When Cl incorporated on the Se sublattice (Cl_Se) (site 4 of 4) in Se2F (P1, no. 1) (6.25% Cl doping) is calculated with r2SCAN+D3(BJ), the lattice constant a is 4.882 Å, the lattice constant b is 5.472 Å, the lattice constant c is 6.222 Å, the mean distance from the doped site to its 2 nearest neighbours is 2.596 Å and the change in volume per atom is 1.876 %. When a neutral vacancy on the S sublattice (V_S) (next to 2 Sr and 3 Y) in SrYCuS3 (P2_1/m, no. 11) (36 atoms/cell) is calculated with r2SCAN+D3(BJ)-ATM, the net spin moment of the cell is 0.000 μB and the largest spin moment on one atom is 0.000 μB. We ran rVV10 on Mo incorporated on the Hf sublattice (Mo_Hf) (13-fold site) in Hf3Te2 (I4/mmm, no. 139) (1-in-15 replacement) and found that its density of states within about 0.4 eV of the Fermi level is 0.586 states/eV per atom. When Si incorporated on the Al sublattice (Si_Al) (next to 6 Al, 3 Co, 2 Rh and 3 Ru) in RuRhCoAl3 (P3m1, no. 156) (1-in-18 replacement) is calculated with DFT-PBEsol, the substitution energy is -0.20 eV. We ran DFT (r2SCAN) on W substituting for Mo (next to 2 Mo and 6 Ta) in Ta3Mo5 (P4/mmm) (1 in 20) and found that its substitution energy is 0.13 eV. We ran hybrid DFT (HSE06) on Lu incorporated on the Sn sublattice (Lu_Sn) in rock salt stannous selenide (1-in-16 replacement) and found that its computed gap between filled and empty levels is 0.000 eV. We ran DFT-PBEsol on the (010) facet of ordered Mg0.5Cd0.5Se (Cm, no. 8) (thickness t = 6.4 Å) and found that its electron affinity is 3.82 eV. When EuAgCuGe2 (F222, no. 22) is calculated with PBEsol+U+SOC, the net magnetic moment is 1.39 μB per atom. When In incorporated on the Ni sublattice (In_Ni) in FePt2Ni (P4/mmm, no. 123) (1-in-8 replacement) is calculated with AM05 (remark: doubtful: it includes the strain energy of another functional's geometry), the substitution energy is 0.04 eV. When a neutral vacancy on the Co sublattice (V_Co) in TaMoRh3Co3 (P-6m2, no. 187) (24 atoms/cell) is calculated with DFT (r2SCAN), the mean outward shift of the defect site's first shell of neighbours is 0.000 Å and the largest shift of a host atom is 0.074 Å. When Mn2FePt4Ni4 (Immm) is calculated with DFT-PBEsol, the net magnetic moment is 1.07 μB per atom. When the (11-20) surface of LuTlS2 (R-3m) (5.8 Å film) is calculated with hybrid DFT (HSE06), the surface energy is 0.78 J/m².